* In8Mg3Sr3 in Immm, strontium-site yttrium (Y_Sr) (17-fold site), Y doping level: 11.1%: r2SCAN lattice constant a 4.834 Å, lattice constant b 10.83 Å, lattice constant c 14.49 Å, mean distance from the doped site to its 17 nearest neighbours 3.648 Å, change in volume per atom -1.146 %